Task: estimate the PBEsol result for AgClSeSr (P4/nmm, No. 129).
Answer: hole eff. mass (directional harmonic avg.) 0.573 m_e

Q: What does PBEsol give for InNbO6Pb2 (P4/mmm, No. 123) (remark: doubtful)?
A: The hole eff. mass (directional harmonic avg.) is 0.660 m_e.